compound & case & theory & remark & Fermi contact hyperfine parameter a of ¹¹⁵In [MHz] & axial hyperfine parameter b for indium-115 (with A∥ = a + 2b) [MHz] \\
\hline
cubic In2O3 & Al-N pair (AlIn–NO), charge 0, spin 1/2, on the In site with 6 O at a mean 2.18 Å, about C1 symmetry, nucleus: In with 5 O at 2.14 to 2.29 Å and 1 N at 2.22 Å, 2.22 Å from the atom with the most spin & PBEsol on HSE06 geometries & the isotropic part lacks core polarization & -181 & -2.50 \\
ZB InP & N-O pair (NP–OP), charge 0, spin 1/2, about Cs symmetry, nucleus: In with 4 P at 2.56 Å, 4.25 Å from the atom with the most spin, mean of 2 alike & PBEsol on HSE06 geometries & the isotropic part lacks core polarization & 101 & 4.90 \\